{"formula": "Mn-for-Al substitution at the Σ5 (310)[001] symmetric tilt grain boundary in NiAl of CsCl type", "case": "one segregated atom for every 0.78 nm² of boundary", "xc": "DFT (r2SCAN)", "remark": "not checked against measurements", "solute binding energy at the most stable site relative to a substitutional site in bulk NiAl, negative if bound [eV]": -0.14}
{"formula": "Al-for-Ni substitution at the coincidence-type interphase boundary between (110)-oriented NiAl and (0001)-oriented Ru", "case": "area per antisite 0.93 nm², commensurate at 8:15 surface cells, twist angle of 30°, in-plane strains of -0.2% and -2.2% in Ru", "xc": "DFT-PBEsol", "remark": "not checked against measurements; an idealized interface, with no sites tried inside the Ru", "solute binding energy at the most stable site relative to a substitutional site in bulk NiAl, negative if bound [eV]": -1.45}
{"formula": "substitutional Ni on Al sites at the NiAl(110)/O-terminated α-quartz SiO2(0001) coincidence interface", "case": "antisite on the Al sublattice at 1.4 Å from the interfacial plane, 1.74 nm² per antisite, 15:8 supercell matching, rotation 30°, in-plane strain in SiO2 of 2.9% and 0.8%", "xc": "DFT (r2SCAN)", "remark": "not checked against measurements; an idealized interface, with no sites tried inside the SiO2; the partner has distorted", "bulk-to-segregation-site energy difference for the solute, substitutional in bulk NiAl as reference (negative = exothermic segregation) [eV]": -0.03}